Calculated properties

Formula & Space group & System & Method & Remark & Result \\
\hline
LiF(100) surface & - & reaction Li(tfac)* → Li vacancy + Li(tfac)(g) (tfac = trifluoroacetylacetonate) at a top Li atom (originally bonded to 5 F), periodic surface cell, 1.18 nm² in area & rev-vdW-DF2//r2SCAN+rVV10 & not checked against measurements & desorption energy of the volatile etch product 2.10 eV \\
wurtzite AlN & - & calcium substitutional on aluminum complexed with a vacant nitrogen site, spin magnetic moments of 1 and 0 μB in charge states -1 and -2, respectively & HISS & a lower electronic state was found; such values missed their lab check & full width at half maximum of the emission band at 0 K for hole capture at charge -2 0.55 eV \\
interstitial hydrogen in amorphous indium gallium oxide (In:Ga = 1:2) & - & number of atoms: 180, sample index: 4 & DD-PBE0 + transition-state theory with r2SCAN prefactors & a learned potential made the glass; the activation energy is too high, to judge by measurements & lg(D / cm² s⁻¹) at 100 °C for q = +1 -22.0; lg(D / cm² s⁻¹) at 200 °C for q = +1 -17.6; lg(D / cm² s⁻¹) at 300 °C for q = +1 -14.8; lg(D / cm² s⁻¹) at 400 °C for q = +1 -12.8 \\
Ta₅N₆ & P6₃/mcm, #193 & migration of the hydrogen interstitial, ∥ (001) plane, direction of lowest diffusivity, no quantum tunneling & RPBE + harmonic transition-state theory on rescaled r2SCAN geometries and vibrations & not checked against measurements; the real crystal is probably full of vacancies, unlike this ideal one; most of the impurity would be trapped at vacancies, so a measured diffusivity would be lower & base-10 logarithm of the diffusivity D (m²/s) at 100 °C -40.1; base-10 logarithm of the diffusivity D (m²/s) at 400 °C -24.8; base-10 logarithm of the diffusivity D (m²/s) at 800 °C -17.7; activation energy for diffusion from the Arrhenius slope at 400 °C 2.54 eV; log₁₀ of the diffusivity prefactor in m²/s at 400 °C -5.7 \\
the reaction PF2* → PF* + F* on Pt(111) & - & - & optB88-vdW//rev-vdW-DF2 & not checked against measurements & energy change of the surface reaction, each species adsorbed on its own 0.99 eV \\
Si(OH)₃-OB(OH)₂ + H₂F₃⁻ reaction in water (Si–O cleavage, borosilicate glass cluster model) & - & 3 additional explicit H₂O, etchant at 1 mol L⁻¹, associative reaction path & ωB97M-V/SMD//B3LYP-D4 & this method missed its lab check & electronic energy change on forming the reactant complex from the isolated reactants -66.6 kJ/mol; electronic energy of transition state 1 (silicon–fluorine bond formation) referenced to the infinitely separated reactants -39.9 kJ/mol; E_elec rel. to isolated reactants (INT, adduct) -54.4 kJ/mol; second-transition-state electronic energy ΔE measured from the isolated reactants (Si–O bond scission accompanied by 2 H transfers) -42.1 kJ/mol; electronic energy of the exit-channel complex relative to the separated-reactant asymptote -89.1 kJ/mol \\
diffusion of the interstitial O along the coincidence interface of Al3Sc(111) with N-terminated wurtzite AlN(000-1) & - & 4:13 surface unit cells, twist angle 13.9°, in-plane strain in AlN of 3.2% and 3.2% & DFT (r2SCAN) & this method missed its lab check; an idealized interface & [101̄] migration barrier 1.09 eV; [1̄21̄] migration barrier 1.09 eV; lowest-direction migration energy relative to bulk 0.50 eV; migration barrier in the easiest direction minus the bulk's, plus the segregation energy -1.40 eV \\
CuAl₂ & I4/mcm, #140 & cleavage along the (001) plane, C16-type structure & DFT (r2SCAN) & this method missed its lab check; leaves out plastic flow and lattice trapping & Griffith critical stress intensity factor K_Ic 0.65 MPa m^0.5 \\
GaP & F4̄3m, #216 & B substituting for Ga at the (111) coherent twin boundary, rotational twin, q = 0, referenced to the corresponding bulk site & HSE06 on r2SCAN geometries (VASP) & not checked against measurements & segregation energy E_seg (negative if favourable) in locally hexagonal stacking, 1.2 Å from the fault centre on the anion-face side 0.052 eV; site energy ΔE in a cubic stacking environment, 2.0 Å from the centre of the planar defect towards the cation-terminated face -0.009 eV \\
amorphous multicomponent oxide with In, Ga and Zn cations in a mole ratio of 1:3:2 & - & Zn atom (bonded to 4 O; 3.45 Å from the defect) at an O vacancy (charge 0; the missing O was bonded to 2 In and 1 Ga; nearest metals In at 1.3 Å, In at 1.8 Å, Ga at 2.9 Å, Zn at 3.3 Å and Zn at 3.5 Å) & HSE06 on r2SCAN geometries & such values missed their lab check; a learned potential made the glass & C_Q(⁶⁷Zn) 23.6 MHz \\
amorphous indium gallium oxide with an atomic In:Ga ratio of 1:5 & - & O atom (bonded to 2 Ga at 1.80 to 1.82 Å), pristine, quenched model 5 & HSE06 on r2SCAN geometries & such values missed their lab check; a learned potential made the glass & nuclear quadrupole coupling constant C_Q of ¹⁷O -5.19 MHz \\
wurtzite GaN & P6₃mc, #186 & phosphorus substitutional on nitrogen complexed with a vacant nitrogen site, spin magnetic moments of 1 and 0 μB in charge states +2 and +1, respectively & HISS & one charge is never the lowest (negative U); such values missed their lab check & vertical emission energy for radiative capture of an electron by the defect in charge state +2 2.27 eV; vertical photoionization energy for electron emission from charge state +1 4.05 eV; vertical hole photoionization energy of the defect in charge state +2 1.79 eV \\